DFT results

InGa2AlSb2As2 (Cm)
functional: r²SCAN
remark: doubtful
mean electron effective mass: 0.15 electron masses

cubic ordered K0.5Li0.5Ta0.5Nb0.5O3 (F-43m, cubic)
functional: PBE
mean electron effective mass: 0.41 electron masses

rhombohedral InSbSe3 (R3m, rhombohedral), freestanding sheet, 2-layer slab
functional: r²SCAN+D4
remark: doubtful
mean electron effective mass: 0.19 electron masses

triclinic ordered Al0.25In0.75P0.5As0.5 (P1, triclinic)
functional: RPBE
mean electron effective mass: 0.06 electron masses

orthorhombic ordered W0.5Mo0.5S2 (Pmmn, orthorhombic), freestanding sheet, 1 ML
functional: rev-vdW-DF2
mean electron effective mass: 0.43 electron masses

InGaSe3 (R3m), sheet, 1 layer
functional: PBE+D4
mean electron effective mass: 0.15 electron masses

monoclinic W2MoS4Se2 (Cm, monoclinic)
functional: rev-vdW-DF2
mean electron effective mass: 0.57 electron masses

r-BN (R3m, rhombohedral)
functional: rev-vdW-DF2
mean electron effective mass: 0.50 electron masses

trigonal Ga3Al2InN6 (P31m, trigonal)
functional: WC
mean electron effective mass: 0.20 electron masses

orthorhombic Mo2WSn6 (C222, orthorhombic)
functional: r²SCAN+rVV10
remark: doubtful: the gap is so narrow that the bands may be inverted
mean electron effective mass: 0.48 electron masses

monoclinic ordered SnPtS1.5Se2.5 (Pm, monoclinic)
functional: r²SCAN+rVV10
remark: doubtful
mean electron effective mass: 0.78 electron masses

rhombohedral SnSb2Te4 (R-3m, rhombohedral), freestanding sheet, 2-layer slab
functional: r²SCAN+rVV10
mean electron effective mass: 0.11 electron masses

2H-GaS, freestanding sheet, 3-layer slab
functional: LDA
remark: doubtful
mean electron effective mass: 0.54 electron masses

K4Ta3NbS12 (R3m)
functional: PBEsol
remark: doubtful: the gap is so narrow that the bands may be inverted
mean electron effective mass: 0.39 electron masses

YInSc4Al4N10 (P-1)
functional: PBE
mean electron effective mass: 0.44 electron masses

Al6P4SbAs (Cm)
functional: PBE+D3(BJ)
remark: doubtful
mean electron effective mass: 0.32 electron masses

rhombohedral Sb2STe2 (R3m, rhombohedral)
functional: LDA
remark: doubtful
mean electron effective mass: 0.10 electron masses

Mg4Zn4Te5Se3 (Pm)
functional: GLLB-SC
mean electron effective mass: 0.16 electron masses

rhombohedral ordered YSc0.5Ga0.5N2 (R3m, rhombohedral)
functional: r²SCAN+rVV10
mean electron effective mass: 0.33 electron masses

monoclinic HfPtSSe3 (Pm, monoclinic), freestanding sheet, 2-layer slab
functional: r²SCAN
remark: doubtful
mean electron effective mass: 0.54 electron masses

monoclinic ordered AlAs0.25P0.5Sb0.25 (Cm, monoclinic)
functional: LAK
remark: doubtful
mean electron effective mass: 0.37 electron masses

Ga10SbP7As2 (Pm)
functional: PBEsol
mean electron effective mass: 0.10 electron masses

monoclinic ordered Ga0.2Al0.6In0.2Sb (Cm, monoclinic)
functional: PBE+D4
mean electron effective mass: 0.05 electron masses

monoclinic LuYO3 (C2/m, monoclinic)
functional: PBEsol
remark: doubtful
mean electron effective mass: 0.46 electron masses

rhombohedral SbCrO3 (R32, rhombohedral)
functional: PBE
remark: doubtful: the gap is so narrow that the bands may be inverted
mean electron effective mass: 1.29 electron masses

trigonal ordered In0.5Ga0.5S (P-3m1, trigonal)
functional: PBE+D3
mean electron effective mass: 0.18 electron masses

triclinic MnS2 (P-1, triclinic)
functional: r²SCAN+rVV10
remark: doubtful: the gap is so narrow that the bands may be inverted
mean electron effective mass: 3.60 electron masses

monoclinic LuScSi2O7 (C2, monoclinic)
functional: r²SCAN
mean electron effective mass: 2.14 electron masses

6R-PbI2, freestanding sheet, 2-layer slab
functional: revPBE+D3(BJ)
mean electron effective mass: 0.27 electron masses

orthorhombic Cd3SeS2 (Imm2, orthorhombic)
functional: r²SCAN+D3(BJ)
mean electron effective mass: 0.13 electron masses

KYCdAs2 (Cmc21)
functional: AM05
mean electron effective mass: 0.34 electron masses

rhombohedral Cd2HfGeO6 (R3, rhombohedral)
functional: PBE
mean electron effective mass: 0.27 electron masses